crystal	space group	system	method	result	experiment
NaGaS2	I-42d	-	HSE06	calculated density 2.822 g/cm3; nearest-neighbor distance averaged over all atoms 2.406 Å; unit-cell edge length a 6.288 Å; mean Na-site bond distance (CN = 4) 2.779 Å	-
carbon diselenide	Pa$\bar{3}$	-	HSE06+D3	calculated density 2.726 g/cm3; nearest-neighbor distance averaged over all atoms 1.687 Å; unit-cell edge length a 7.454 Å; mean first-shell distance at the Se site 1.687 Å	-
Cu4Al	P213	+2% biaxial strain in the (001) plane	r²SCAN	calculated density 7.531 g/cm3; nearest-neighbor distance averaged over all atoms 2.447 Å; min. Al–1NN distance 2.367 Å; maximum distance from Al to its first-shell neighbors 2.703 Å; out-of-plane strain normal to (001) -2.418 %	-
V$_{2}$Si$_{5}$C$_{7}$	R3m	-	r²SCAN	calculated density 3.611 g/cm3; nearest-neighbor distance averaged over all atoms 1.895 Å; unit-cell edge length a 3.095 Å; unit-cell edge length c 54.27 Å; mean V-site bond distance (CN = 4) 1.962 Å	-
ZrICl	P1	Cm order	HSE06+D3	calculated density 4.884 g/cm3; nearest-neighbor distance averaged over all atoms 2.712 Å	-
magnesium vanadium oxide MgV$_{2}$O$_{4}$	Cmcm	alternating spin-up and spin-down (010) planes	r²SCAN	calculated density 4.767 g/cm3; nearest-neighbor distance averaged over all atoms 1.992 Å	MgV2O4 (magnesiocoulsonite, Fd-3m): density 4.31 g/cm³
Au4CuIn	F-43m	-	PBEsol	calculated density 14.41 g/cm3; nearest-neighbor distance averaged over all atoms 2.851 Å; unit-cell edge length a 7.636 Å; mean Au-site bond distance (CN = 6) 2.700 Å	-
yttrium silver selenide YAgSe$_{2}$	P$\bar{4}$2$_{1}$m	-	PBEsol	calculated density 6.273 g/cm3; nearest-neighbor distance averaged over all atoms 2.716 Å; unit-cell edge length a 6.624 Å; unit-cell edge length c 4.280 Å; mean Y-site bond distance (CN = 6) 2.845 Å	YAgSe2 (orthorhombic, AgErSe2 type, P212121): density 5.79 g/cm³ (X-ray density)